Q: What does r2SCAN meta-GGA give for Ge$_{4}$PtS$_{3}$Te$_{2}$ in I4mm, #107?
A: The formation energy is 0.0 eV/atom.

Q: What does DFT (PBEsol) give for IrNi$_{8}$Ta$_{2}$ in C2/m, #12 (remark: without LO-TO splitting)?
A: The maximum zone-center phonon frequency (no LO-TO splitting) is 271 cm^-1.

Q: What does DFT (PBEsol) give for GaPdMn2N in P4/mmm (on the lattice of FePdMn2N)?
A: The magnetic moment is 1.2 μB per atom.

Task: estimate the PBEsol+DMFT result for CdMn$_{3}$O$_{4}$ in Pmmm, #47 (using the Mg$_{3}$CdO$_{4}$ cell parameters).
Answer: largest lasting magnetic moment of any d shell in the paramagnetic regime 4.835 μB and maximum equal-time d-shell moment 4.851 μB